Within DFT-r2SCAN, SrRh2P2 [P3221] is found to have an a of 6.732 Å, a cell length c of 7.058 Å, a crystal density of 6.391 g cm⁻³ and an average nearest-neighbor distance ⟨d_NN⟩ of 2.448 Å.

AgCuAl2O4 [P-6m2] (-1% biaxial strain in the (0001) plane) was studied in DFT-r2SCAN, where its a equals 2.834 Å, its cell length c equals 11.82 Å, its crystal density equals 5.847 g cm⁻³, its average nearest-neighbor distance ⟨d_NN⟩ equals 1.913 Å, its smallest first-neighbour distance of oxygen equals 1.866 Å and its maximum first-shell bond length around oxygen equals 2.112 Å.

LiRuCl6 [P-1] was studied in DFT-PBEsol, where its a equals 5.982 Å, its lattice parameter b equals 6.004 Å, its cell length c equals 6.407 Å, its crystal density equals 3.154 g cm⁻³ and its average nearest-neighbor distance ⟨d_NN⟩ equals 2.320 Å.

ScNb2Mn3 [P4/mmm, tetragonal] (at a pressure of 4 GPa) was studied in DFT-r2SCAN (remark: doubtful: the cells may be in different spin or electronic states, so their differences needn't come from the stated change), where its a equals 3.213 Å, its cell length c equals 9.552 Å, its crystal density equals 6.660 g cm⁻³, its average nearest-neighbor distance ⟨d_NN⟩ equals 2.698 Å, its smallest first-neighbour distance of niobium equals 2.613 Å and its maximum first-shell bond length around niobium equals 2.755 Å.

Ti3Mn [Immm, orthorhombic] (at a pressure of 1.5 GPa) was studied in DFT-r2SCAN, where its a equals 3.037 Å, its lattice parameter b equals 4.422 Å, its cell length c equals 8.928 Å, its crystal density equals 5.498 g cm⁻³, its average nearest-neighbor distance ⟨d_NN⟩ equals 2.499 Å and its smallest first-neighbour distance of titanium equals 2.438 Å.

Within DFT-r2SCAN, LaAuSe2 [C2/m, monoclinic] (-1% (001) biaxial strain) is found to have an a of 7.622 Å, a lattice parameter b of 4.796 Å, a cell length c of 6.995 Å, a crystal density of 6.779 g cm⁻³, an average nearest-neighbor distance ⟨d_NN⟩ of 2.569 Å and a smallest first-neighbour distance of selenium of 2.418 Å.

Within DFT-r2SCAN, wurtzite zinc monoselenide [P6_3mc, hexagonal] (+1% [11-20] uniaxial strain) is found to have an a of 3.997 Å, a cell length c of 6.560 Å, a crystal density of 5.245 g cm⁻³, an average nearest-neighbor distance ⟨d_NN⟩ of 2.453 Å, a smallest first-neighbour distance of zinc of 2.453 Å and a maximum first-shell bond length around zinc of 2.459 Å. In experiments on unstrained ZnSe (wurtzite, P63mc), a = 4.003, c = 6.54 Å and the density is 5.26 g/cm³ (300 K).

Within DFT-PBEsol, PtSeTe [C2/m, monoclinic] is found to have an a of 12.18 Å, a lattice parameter b of 3.898 Å, a cell length c of 6.742 Å, a crystal density of 9.859 g cm⁻³, an average nearest-neighbor distance ⟨d_NN⟩ of 2.577 Å and a lattice angle β of the conventional cell of 122.3 °.